Computed values

HSE run on diamond cubic Si (Fd-3m), Al on Si's site next to interstitial Ni (remark: at or just beyond a band edge in HSE06) finished: charge-state transition level (+1/0) referenced to the VBM = -0.01 eV, charge-state transition level (+1/0) under the CBM = 1.15 eV
HSE run on TlNdS₂ (R3̄m, rhombohedral), substitutional N on the S site (remark: 4f levels left out) finished: charge-state transition level (0/-1) referenced to the VBM = 0.00 eV, charge-state transition level (0/-1) under the CBM = 2.16 eV